Calculated properties

PBEsol on r²SCAN geometries run on H-terminated Si(110) (one H per surface Si) after addition of 3.2 HCl per nm², recoil ejection of H from the surface, 1.25 nm² slab at 0 K, H launched along the outward normal from 0.97 Å below the top atom, 1 bond to substrate Si (remark: the same calculation in r2SCAN missed its lab check on differences between elements' cohesive energies) finished: single-point removal energy of neutral H with no geometry optimization = 3.73 eV
r²SCAN+rVV10 on r²SCAN geometries run on rearranged form of amorphous HfO2 with F, then modified (O replaced by 2 F: 5.0 per nm²), recoil ejection of HfF5 from the surface, outward normal recoil on the HfF5 moiety as a whole, bridging ligands shared with neighbours included, surface coordination 2 Hf-F/4 F-Hf, Hf 1.82 Å down from the highest atom, 1.19 nm² surface cell, 0 K (remark: not checked against measurements; a learned potential made the glass) finished: E_removal (neutral HfF5 to infinite separation, unrelaxed) = 14.96 eV
r²SCAN run on aluminum (110) (clean starting surface, added oxygen coverage 8.9 nm⁻²), recoil ejection of O from the surface, T = 0 K, cell area A = 0.90 nm², outward recoil ⊥ surface, outermost O bound to 2 substrate Al atoms (remark: this method missed its lab check on differences between elements' cohesive energies) finished: single-point removal energy of neutral O with no geometry optimization = 8.65 eV
HSE06 on r²SCAN geometries run on Si0.5Ge0.5(100)(2×1) with one H at each end of every dimer, after taking up 2.4 × 10¹⁴ HF/cm², recoil ejection of SiH2 from the surface, whole SiH2 group kicked along the outward surface normal, 2 Si–Ge bonds to the surface, group's Si atom 2.95 Å below the topmost atom, 1.22 nm² cell, 0 K (remark: not checked against measurements) finished: E_removal (neutral SiH2 to infinite separation, unrelaxed) = 4.72 eV
PBEsol on r²SCAN geometries run on a-InGaZnO4 with OH (reconstructed) + 5.2 HCl nm⁻², recoil ejection of ZnCl from the surface, outward-normal kick to the whole ZnCl group, 1 Zn-O and 2 Zn-Cl bonds to the surface, Zn 1.47 Å below the highest atom, 1.16 nm² cell, 0 K (remark: not checked against measurements; a learned potential made the glass) finished: E_removal (neutral ZnCl to infinite separation, unrelaxed) = 5.99 eV
HSE06 on r²SCAN geometries run on α-cristobalite SiO2(101) with 2.4 trimethylsilyl ether groups/nm² and 2.4 OH/nm², recoil ejection of Si(CH3)3 from the surface, Si(CH3)3 recoiling as a unit along the outward normal, bound to the surface by 1 Si–O bond, its Si initially 2.25 Å below the uppermost atom, 1.63 nm² supercell at 0 K (remark: not checked against measurements) finished: E_removal (neutral Si(CH3)3 to infinite separation, unrelaxed) = 5.79 eV